formula; symmetry; method; remark; bulk modulus [GPa]; expt.
ordered Sn0.5Ge0.5Se0.75Te0.25; P4/mmm, No. 123; DFT (LDA); -; 61; -
hcp Al; P63/mmc, No. 194; PET-MAD-S 1.6 (machine-learned potential); -; 86; Al (Fm-3m): bulk modulus = 75 GPa (adiabatic)
TaNbN2; Pc; MACE-MPA-0 (machine-learned potential); -; 351; -
HfNbW2Mo2; Imm2; PET-MAD-S 1.6 (machine-learned potential); -; 193; -
Mo2CSi; R-3m, No. 166; PET-MAD-S 1.6 (machine-learned potential); -; 207; -
Si; Ia-3; SCC-DFTB (tight binding); -; 101; bulk modulus = 117 GPa (Si-III (bc8), pressure derivative fixed at 5, compression)
Hf3Si3N8; P-6, No. 174; DFT (r2SCAN); -; 171; -
Zn2CdTe3; P63mc, No. 186; PET-OMat-S (machine-learned potential); -; 39; -
AlScCu2O4; P-3m1, No. 164; r²SCAN+rVV10; -; 167; -
Hf2Ti4C5; R-3m, No. 166; PET-OMat-S (machine-learned potential); -; 196; -
Ta3WMo4N4; P4mm; PET-MAD-S 1.6 (machine-learned potential); -; 256; -
Cu2S; Pn-3m, No. 224; DFT (r2SCAN); -; 71; -
Hf2Zr3NbN6; P3m1; PET-OMat-S (machine-learned potential); -; 247; -
Zr3Hf4N7; R-3m, No. 166; PET-OMAD-S (machine-learned potential); -; 254; -
NbZr3O8; Amm2, No. 38; SevenNet-l3i5 (machine-learned potential); -; 165; -
BaSrHf2O6; Fm-3m; SevenNet-l3i5 (machine-learned potential); -; 161; -
cubic BiK3; Fm-3m, No. 225; PET-OMat-S (machine-learned potential); -; 12; -
ordered Sc0.5In0.25Ga0.25N; Cmmm, No. 65; DFT-PBE; -; 178; -
V2Ta3Hf2C7; R3m, No. 160; MACE-MPA-0 (machine-learned potential); -; 316; -
bcc Na; -; PET-OMat-S (machine-learned potential); -; 8; bulk modulus = 6.6 GPa (single crystal, 299 K, from single-crystal elastic constants)
CrWO6; P4/mmm, No. 123; PET-OMat-S (machine-learned potential); -; 141; -
PdCoFe4; Pm, No. 6; EAM (force field); doubtful: it relaxed to a cell whose proportions differ from the given one's by over 8%; 181; -
GeSSe; P3m1, No. 156; optB88-vdW; -; 35; -
ordered Hf0.5Zr0.5MoO4; C222, No. 21; MACE-MPA-0 (machine-learned potential); -; 160; -